Calculated properties

Q: What does transition-state theory on optB88-vdW//r2SCAN+rVV10 give for the reaction Hf(NMe2)4 → C8H23HfN4* + H* (by C-H scission, on the surface's metal atoms; Hf(NMe2)4 = tetrakis(dimethylamido)hafnium) at a full inhibitor layer of aniline (bound by aniline → C6H6N* + ½ H2; 4.0 per nm²), less one molecule per cell, on Ru(0001), with a quarter layer of O in hcp hollows (2×2) (1.76 nm² cell, gas at 10 Pa) (remark: not checked against measurements; assumes that the H is carried off; with estimated vibrations)?
A: The log10 of the net rate per site in s⁻¹, ignoring competing reactions (150 °C) is -2.4, the log10 of the net rate per site in s⁻¹, ignoring competing reactions (250 °C) is -3.0 and the log10 of the net rate per site in s⁻¹, ignoring competing reactions (350 °C) is -3.4.

Task: estimate the transition-state theory on r2SCAN+rVV10 result for the reaction Ru(tmm)(CO)3 → Ru(tmm)(CO)2* + CO* (Ru(tmm)(CO)3 = tricarbonyl(trimethylenemethane)ruthenium) at a full inhibitor layer of benzaldehyde (bound by benzaldehyde → benzaldehyde*; 2.2 per nm²), less one molecule per cell, on clean TiN (100) facet (A = 1.78 nm², P = 10 Pa) (remark: not checked against measurements; a higher saddle may lie on the way; from a constrained structure, not a true saddle; the product can fall back, so it assumes a further step that takes 1 s; with estimated vibrations).
Answer: log10 of the net rate per site in s⁻¹, ignoring competing reactions (150 °C) -3.6, log10 of the net rate per site in s⁻¹, ignoring competing reactions (250 °C) -5.5 and log10 of the net rate per site in s⁻¹, ignoring competing reactions (350 °C) -6.8

Task: estimate the transition-state theory on r2SCAN+rVV10 result for the reaction Hf(NMe2)4 → C8H23HfN4* + H* (by C-H scission; Hf(NMe2)4 = tetrakis(dimethylamido)hafnium) at a full inhibitor layer of 1-hexene (bound by BuCHCH2 → C6H11* + ½ H2; 3.4 per nm²) on bare W(110) (1.48 nm² cell, gas at 10 Pa) (remark: not checked against measurements; the inhibitors move aside, over an unknown barrier; with estimated vibrations).
Answer: Arrhenius activation energy of the reaction from the adsorbed state (250 °C) 1.41 eV, log10 of the prefactor of the reaction from the adsorbed state in s⁻¹ (250 °C) 8.5, log10 of the rate constant of the reaction from the adsorbed state in s⁻¹ (250 °C) -5.1, log10 of the reverse rate constant in s⁻¹ (250 °C) 4.3 and log10 of the reaction probability per collision (250 °C) -16.8

Q: What does transition-state theory on ωB97M-V//r2SCAN+rVV10 give for the reaction O-H* + HfCpCl3 → O-Hf(C5H5)Cl2* + HCl (HfCpCl3 = trichloro(cyclopentadienyl)hafnium) at a full inhibitor layer of butanethiol (bound by BuSH + OH* → C4H9S* + H2O; 3.3 per nm²), less one molecule per cell, on a-HfO2 with an OH site density of 6.7 sites/nm² (A = 1.19 nm², P = 10 Pa) (remark: not checked against measurements; one patch of a glass that a learned potential made; with estimated vibrations)?
A: The Arrhenius activation energy of the reaction from the adsorbed state (250 °C) is 1.03 eV, the log10 of the rate constant of the reaction from the adsorbed state in s⁻¹ (250 °C) is 3.2, the log10 of the reverse rate constant in s⁻¹ (250 °C) is 10.0, the Arrhenius activation energy of desorption of the gaseous product (250 °C) is 0.26 eV, the log10 of the rate constant of desorption of the gaseous product in s⁻¹ (250 °C) is 12.6 and the log10 of the reaction probability per collision (250 °C) is 0.0.

Q: What does transition-state theory on rev-vdW-DF2//r2SCAN+rVV10 give for the reaction O-[C10H23Si]* + MoO2Cl2 → O-MoOCl2(O[C10H23Si])* at a full inhibitor layer of (dimethylamino)dimethyl(octyl)silane (bound by SiMe2(nOct)(NMe2) + H* → SiC10H23* + C2H7N; 2.8 per nm²), less one molecule per cell, on a-SiO2 with an OH site density of 4.1 sites/nm² (A = 1.45 nm², P = 10 Pa) (remark: not checked against measurements; one patch of a glass that a learned potential made; the product can fall back, so it assumes a further step that takes 1 s; the reference layer relaxed to a lower form; the slab has a lower form; with estimated vibrations)?
A: The log10 of the net rate per site in s⁻¹, ignoring competing reactions (250 °C) is -13.4, the log10 of the net rate per site in s⁻¹, ignoring competing reactions (400 °C) is -13.1 and the log10 of the net rate per site in s⁻¹, ignoring competing reactions (550 °C) is -13.4.

Task: estimate the transition-state theory on HSE06-D3(BJ)//r2SCAN+rVV10 result for MoO2Cl2 adsorbed on a full inhibitor layer of trimethoxy(phenyl)silane (bound by SiPh(OMe)3 + H* → SiC8H11O2* + CH4O; 1.8 per nm²), less one molecule per cell, on a-Al2O3 with an OH site density of 7.2 sites/nm² (A = 1.11 nm², P = 10 Pa) (remark: not checked against measurements; one patch of a glass that a learned potential made; the slab has a lower form; with estimated vibrations).
Answer: log10 of the equilibrium fractional coverage by the intact molecule, ignoring reactions (400 °C) -2.1

Task: estimate the rev-vdW-DF2//r2SCAN+rVV10 result for MoO2Cl2 adsorbed on a full inhibitor layer of (dimethylamino)trimethylsilane (bound by SiMe3(NMe2) → SiC5H14N* + ½ H2; 2.0 per nm²) on bare Rh(111) slab (slab cell with a surface area of 0.99 nm²) (remark: not checked against measurements; its electronic state is in doubt; r2SCAN+rVV10's magnetism here may be an artefact).
Answer: molecular adsorption energy (negative if bound) -1.66 eV

Q: What does transition-state theory on ωB97M-V//r2SCAN+rVV10 give for the reaction N-H* + Ru(tmm)(CO)3 → N-Ru(CO)3(tmm·H)* (Ru(tmm)(CO)3 = tricarbonyl(trimethylenemethane)ruthenium) on β-Si3N4(0001) with 6.0 Si-H and 6.0 NH per nm² (1.50 nm² cell, gas at 10 Pa) (remark: r2SCAN+rVV10 missed its lab check on sticking probabilities; with estimated vibrations)?
A: The log10 of the rate constant of the reaction from the adsorbed state in s⁻¹ (250 °C) is -16.8.

Q: What does ωB97M-V//r2SCAN+rVV10 with a CCSD(T) cluster correction give for the reaction Si3H8 → SiH(SiH3)2* + H* (opening one of the surface's Si-Si bonds) on Si(110) covered by a monolayer of hydrogen (one atom bound to each uppermost Si) (slab cell with a surface area of 1.25 nm²) (remark: r2SCAN+rVV10 missed its lab check on barriers)?
A: The transition-state energy (relative to the separated reactants) is 2.48 eV.

Task: estimate the r2SCAN+rVV10 result for the reaction Si(OH)(OtBu)3 → C12H27O4Si* + H* (by O-H scission; Si(OH)(OtBu)3 = tris(tert-butoxy)(hydroxy)silane) on bare Cu(111) slab (slab cell with a surface area of 1.48 nm²) (remark: this method missed its lab check on barriers).
Answer: activation barrier (from the adsorbed state) 0.89 eV and transition-state energy (relative to the separated reactants) -0.41 eV

Q: What does rev-vdW-DF2//r2SCAN+rVV10 give for the reaction MoF6 → MoF6* (between the inhibitors) at a full inhibitor layer of butanal (bound by butanal → C4H7O* + ½ H2; 5.9 per nm²), less one molecule per cell, on bare Mo(110) slab (slab cell with a surface area of 1.54 nm²) (remark: not checked against measurements; the top may be a constrained point on the way into the layer)?
A: The transition-state energy (relative to the separated reactants) is -0.77 eV.